With transition-state theory on r²SCAN+rVV10, we obtain for the reaction CoCp(CO)2 → Co(C5H5)(CO)* + CO (CoCp(CO)2 = dicarbonyl(cyclopentadienyl)cobalt) on a-HfO$_2$ with a surface OH coverage of 6.7 per nm² (1.19 nm² cell, gas at 10 Pa) (remark: this method missed its lab check on sticking probabilities; a higher saddle may lie on the way; one patch of a glass that a learned potential made; other bonds change too; the saddle may be that of another motion) a log10 of the net rate per site in s⁻¹, ignoring competing reactions (150 °C) of -8.1, a log10 of the net rate per site in s⁻¹, ignoring competing reactions (250 °C) of -6.7, a log10 of the net rate per site in s⁻¹, ignoring competing reactions (350 °C) of -5.7 and a log10 of the net rate per site in s⁻¹, ignoring competing reactions (450 °C) of -5.0.

Calculations on the reaction CCTBA → Co2(CO)5(C6H10)* + CO* (CCTBA = dicobalt hexacarbonyl tert-butylacetylene) at a full inhibitor layer of aniline (bound by aniline → C6H6N* + ½ H2; 4.5 per nm²) on clean TiN(100) (1.78 nm² cell, gas at 10 Pa) with transition-state theory on r²SCAN+rVV10 (remark: not checked against measurements; from a constrained structure, not a true saddle; the final products' energy is unknown; with estimated vibrations) yield a log10 of the net rate per site in s⁻¹, ignoring competing reactions (150 °C) of -56.0, a log10 of the net rate per site in s⁻¹, ignoring competing reactions (250 °C) of -45.7 and a log10 of the net rate per site in s⁻¹, ignoring competing reactions (350 °C) of -38.7.

With transition-state theory on optB88-vdW//r²SCAN+rVV10, we obtain for the reaction Hf(OiPr)4 → C12H27HfO4* + H* (by C-H scission; Hf(OiPr)4 = tetraisopropoxohafnium) at a full inhibitor layer of butanethiol (bound by BuSH → C4H9S* + ½ H2; 6.1 per nm²), less one molecule per cell, on Cu(111) (clean surface) (1.48 nm² cell, gas at 10 Pa) (remark: not checked against measurements; a surface atom is drawn up, over an unknown barrier; an unconfirmed saddle; assumes that the H is carried off; with estimated vibrations) a log10 of the net rate per site in s⁻¹, ignoring competing reactions (150 °C) of -9.1, a log10 of the net rate per site in s⁻¹, ignoring competing reactions (250 °C) of -8.1 and a log10 of the net rate per site in s⁻¹, ignoring competing reactions (350 °C) of -7.3.

With transition-state theory on optB88-vdW//r²SCAN+rVV10, we obtain for the reaction F* + Hf(MeCp)2Me(OMe) → Me* + Hf(MeCp)2F(OMe) (Hf(MeCp)2Me(OMe) = methoxo(methyl)bis(methylcyclopentadienyl)hafnium) on amorphous SiO$_2$ bearing 4.1 fluorine atoms per square nanometer (1.45 nm² cell, gas at 10 Pa) (remark: r2SCAN+rVV10 missed its lab check on sticking probabilities; a lower path may exist; one patch of a glass that a learned potential made; the adsorbed molecule has a nearly broken bond; the slab has a lower form; with estimated vibrations) a log10 of the net rate per site in s⁻¹, ignoring competing reactions (150 °C) of -7.5, a log10 of the net rate per site in s⁻¹, ignoring competing reactions (250 °C) of -7.0, a log10 of the net rate per site in s⁻¹, ignoring competing reactions (350 °C) of -6.6 and a log10 of the net rate per site in s⁻¹, ignoring competing reactions (450 °C) of -6.3.